| formula | symmetry | case | functional | remark | result |
|---|---|---|---|---|---|
| theta-aluminium oxide | - | F-H pair (F(O)–H(i)), charge -1, spin 1/2, on the O site with 3 Al at a mean 1.83 Å, about C1 symmetry, nucleus: Al with 3 O at 1.76 to 1.80 Å and 1 F at 1.93 Å, with the most spin | HSE06 | this charge is never the stable one | quadrupole coupling eQVzz/h of ²⁷Al 11.9 MHz; field-gradient asymmetry η 0.36; net spin on the atom (in its Voronoi cell) 0.332 electrons; net s spin on the atom (in its PAW sphere) 0.071 electrons; net p spin on the atom (in its PAW sphere) 0.067 electrons; net d spin on the atom (in its PAW sphere) 0.018 electrons |
| wurtzite AlN | P63mc | Be on Al's site next to Si on Al's site, charge +1, spin 1/2, about Cs symmetry, nucleus: Al with 4 N at 1.87 to 1.90 Å, 1.89 Å from the atom with the most spin, mean of 2 alike | DD-PBE0 on HSE06 geometries | - | quadrupole coupling eQVzz/h of ²⁷Al 4.92 MHz; net spin on the atom (in its Voronoi cell) -0.002 electrons |